Calculated properties

According to HSE06 hybrid DFT, self-trapped holes (a peroxide at charge +2) in amorphous In-Ga oxide (In:Ga = 1:5) (remark: a learned potential made the glass; not checked against measurements, and a related check on crystals missed) has a std. dev. of the (+2/0) CTL over VBM sites of 0.16 eV and a σ[ε(+2/0) − Ev] across sites at the VBM of 0.12 eV.
According to DD-PBE0, self-trapped holes (a peroxide at charge +2) in amorphous In-Ga-Zn oxide (In:Ga:Zn = 2:1:3) (remark: a learned potential made the glass; not checked against measurements, and a related check on crystals missed) has a std. dev. of the (+2/0) CTL over VBM sites of 0.18 eV.